formula & system & method & remark & result \\
\hline
bare β-Si3N4(0001) & band of the skeletal bend at N bonded to two C and Hf (mixed with the skeletal bend at Hf bonded to four N and Si; one mode per cell) at the reacting site after the step Hf(NEtMe)4 → Hf(NEtMe)3* + NEtMe*, 1.5 nm² cell & PBEsol & such values missed their lab check in r2SCAN+rVV10; the product may have lower forms & ν̃_harm 400 cm⁻¹ \\
hydroxylated (001)-oriented monoclinic HfO2 surface with 7.6 × 10¹⁴ bridging OH/cm² & band of the bend of OH bonded to two Hf (the 3rd highest in wavenumber of 3 such; 2 modes per cell) at the reacting site after the step O-H* + SiMe3(NMe2) → O-SiMe3* + HNMe2, 1.1 nm² cell & rev-vdW-DF2 & such values missed their lab check in r2SCAN+rVV10; the product may have lower forms & harmonic freq. (intensity-weighted avg.) 721 cm⁻¹ \\